transition-state theory on r²SCAN+rVV10 gives the etch step (*NH)(*O)2SiF + HF(g) + H2O(g) → (*NH)(*O)SiF2 + *OH + H2O(g) (HF breaking the Si-O back bond, with H2O as the proton's relay; NH in place of one of the site's O neighbours) on α-cristobalite SiO2(101) with 4.9 single silanols per nm² (1.63 nm² cell) (remark: this method missed its lab check on barriers; the products lie above the transition state) a log10 of the forward rate constant (s⁻¹) at 25 °C, starting from the adsorbed reactant of -8.8, a log10 of the forward rate constant (s⁻¹) at 250 °C, starting from the adsorbed reactant of -0.1 and a log10 of the forward rate constant (s⁻¹) at 600 °C, starting from the adsorbed reactant of 4.5. transition-state theory on HSE06-D3(BJ)//r²SCAN+rVV10 gives the reaction Cl* + H* → HCl(g) (recombinative desorption) at the two atoms of one dimer (Si-Cl and Si-H) on Si(001)-(2×1) with all other surface sites capped by Cl (2.36 nm² simulation cell) (remark: r2SCAN+rVV10 missed its lab check on barriers; the products lie above the transition state; the saddle may be that of another motion) a log10 of the rate constant in s⁻¹ at 400 °C of -4.8, a log10 of the rate constant in s⁻¹ at 600 °C of -0.4, a log10 of the rate constant in s⁻¹ at 800 °C of 2.3 and a log10 of the rate constant in s⁻¹ at 1000 °C of 4.2. transition-state theory on HSE06-D3(BJ)//r²SCAN+rVV10 gives the reaction AsH3(g) → AsH2* + H* (dissociative adsorption) at the two atoms of one dimer (bare Ge and bare Ge) on adsorbate-free Si(001)-(2×1) surface whose three outermost layers are germanium (2.36 nm² simulation cell) (remark: r2SCAN+rVV10 missed its lab check on barriers) a base-10 logarithm of the rate constant (s⁻¹) at 800 °C, with the adsorbed state as the initial state of 8.5 and a base-10 logarithm of the rate constant (s⁻¹) at 1000 °C, with the adsorbed state as the initial state of 9.1. transition-state theory on ωB97M-V//r²SCAN+rVV10 with a CCSD(T) cluster correction gives the reaction N-H* + SiMe2(NMe2)2 → N-SiMe(NMe2)2* + CH4 (first ligand exchange) on β-Si3N4(0001) with 6.0 NH2 and 6.0 NH per nm² (1.50 nm² cell) (remark: r2SCAN+rVV10 missed its lab check on barriers) a base-10 logarithm of the rate constant (s⁻¹) at 100 °C, with the adsorbed state as the initial state of -23.6, a base-10 logarithm of the rate constant (s⁻¹) at 200 °C, with the adsorbed state as the initial state of -16.1, a base-10 logarithm of the rate constant (s⁻¹) at 300 °C, with the adsorbed state as the initial state of -11.2 and a base-10 logarithm of the rate constant (s⁻¹) at 400 °C, with the adsorbed state as the initial state of -7.8.